{"formula": "Rb2ZrBr6", "case": "slab model of the (111) surface, around 12 Å in thickness, indices relative to the ordered structure's axes, outermost Rb exchanged for K", "xc": "DFT (PBEsol)", "ionization energy [eV]": 6.44}
{"formula": "Sr2Pb", "sg": "Pnma, No. 62", "case": "(001) surface, 15.1 Å thick", "xc": "r2SCAN meta-GGA", "ionization energy [eV]": 2.59}
{"formula": "ordered In0.75Al0.25P", "sg": "R-3m, No. 166", "case": "(11-20) surface, 3.8 Å thick", "xc": "MS-PBEl", "ionization energy [eV]": 4.64}
{"formula": "Li4BaAs2", "sg": "R-3m, No. 166", "case": "(10-11) surface, 11.4 Å thick", "xc": "rev-vdW-DF2", "ionization energy [eV]": 3.29}